First-principles data

Calculations on a surface Ti atom (bonded to 5 N, and to Cl of the adsorbate; 0.1 Å above the adsorbate-free surface's top heavy atom; one of 2 alike) beside the adsorbed product of the step HfCl3* → HfCl2* + Cl* (earlier: HfCl4 dissociates at its bond to Cl) on pristine TiN (100) facet (surface coverage 0.86 nm⁻²) with PBEsol ΔSCF on r²SCAN+rVV10 geometries (remark: its lab check passed, but had no case like this; its calibration, in a metal, may not carry over; the product may have lower forms) yield a core-level Ti 2p3/2 binding energy (from the Fermi level, calibrated to one measured line) of 455.23 eV. Calculations on clean C54-TiSi2(001) with RPBE ΔSCF on r²SCAN+rVV10 geometries (remark: its lab check passed, but had no case like this; the thin slab distorts; the surface is metastable, as it has a lower form; its calibration, in a metal, may not carry over) yield a core-level Ti 2p3/2 binding energy (interior line, in the bulk, from the Fermi level, calibrated to one measured line) of 453.39 eV.